Computed values

Calculations on SrPdF4 (I4/mcm) with PBEsol (remark: doubtful) yield a reciprocal of the direction-averaged inverse hole effective mass of 4.828 m₀. Calculations on Rb4PF (P-6m2) with RPBE yield a reciprocal of the direction-averaged inverse hole effective mass of 1.990 m₀. Calculations on ordered GaP0.5As0.5 (P-4m2) with PBEsol yield a reciprocal of the direction-averaged inverse hole effective mass of 0.143 m₀, a VRH shear modulus G of 48.03 GPa, a Hill-averaged Young's modulus of 119.3 GPa, a c11 of 149.9 GPa and a c12 of 26.61 GPa. Calculations on ordered WS1.75Se0.25 (Cm) with PBE+D3(BJ) yield a reciprocal of the direction-averaged inverse hole effective mass of 0.662 m₀.